Computed values

crystal; method; remark; result
ScCu in contact with GaAs(001); r²SCAN with HSE06 band edges; this method failed its lab check; "electron barrier 0.39 eV; hole barrier 0.83 eV"
TiSi2 in contact with Ga2AsSb(110); r²SCAN with HSE06 band edges; "this method failed a lab check: a barrier's change between two contacts on one III–V crystal; this method failed a lab check: a barrier's change between two nitrides or other such compounds on Si or Ge"; "electron barrier 0.12 eV; hole barrier 0.29 eV"
trigonal CaI2(0001) deposited on β-ThCl4(100); r²SCAN+rVV10; -; "work of separation 0.11 J/m²; shortest distance across 3.87 Å; interface dipole 0.06 eV"
Ti0.8Ga0.2O1.63N0.18 on top of GaN; r²SCAN with hybrid band edges; "a learned potential made the glass; this method failed a lab check: barrier for electrons"; electron barrier 0.575 eV